Calculated properties

In2PAs (P1), neutral In vacancy (site 4 of 4), 32-atom cell by DFT-r2SCAN -> mean outward shift of the defect site's first shell of neighbours -0.233 Å, largest shift of a host atom 0.333 Å
D022 TaPd3 (I4/mmm), V substituting for Pd (site 1 of 2), 1 in 27 by r2SCAN+D3(BJ) (remark: doubtful: it includes the strain energy of another functional's geometry) -> substitution energy 1.22 eV
TaW3Si8 (C2/m), (001) surface, 4.0 Å film by PET-OMat-S (machine-learned potential) -> surface energy 2.19 J/m²
orthorhombic Cs2Pt2NiSe4 (Fmmm, orthorhombic) by PBEsol+U -> hole mass (harmonic mean over directions) 0.932 m_e